Calculated properties

Crystal & Case & Functional & Remark & E$_{seg}$ relative to the most stable bulk Rh site (negative = bound) [eV] \\
\hline
Mo diffusion along the coincidence interface of Rh(111) with Ti-terminated TiN(111) & matched at 16:13 surface cells, rotated by 13.9°, TiN strained by -0.4% and -0.4% & DFT (PBEsol) & the same calculation in r2SCAN missed its lab check; an idealized interface; metastable, as the host can rebuild around the defect & 0.16 \\
H diffusion along the coincidence interface of Rh(111) with bcc Ta(110) & matched at 6:5 surface cells, rotated by 19.5°, Ta strained by -0.4% and -2.4% & RPBE & the same calculation in r2SCAN missed its lab check; an idealized interface; metastable, as the host can rebuild around the defect; the defect probably lies lower away from the interface & -0.11 \\